HSE06 predicts that LiFeBr2I2 [C2] has a mean distance between the lithium site and the 4 closest atoms of 2.678 angstrom.
PBEsol predicts that K2AuLiTe2 [C2/m] has a mean distance between the lithium site and the 4 closest atoms of 2.615 angstrom.